Computed values

When Co (#194) (in shear on (10-10) along [-12-10], other stresses relaxed) is calculated with DFT-PBEsol, the total magnetization per 2-atom cell under 0% shear strain is 3.14 μB, the total magnetization per 2-atom cell under 1.4% shear strain is 3.14 μB, the total magnetization per 2-atom cell under 3.5% shear strain is 3.15 μB, the total magnetization per 2-atom cell under 7% shear strain is 3.16 μB, the total magnetization per 2-atom cell under 10.5% shear strain is 3.18 μB and the total magnetization per 2-atom cell under 12.2% shear strain is 3.2 μB.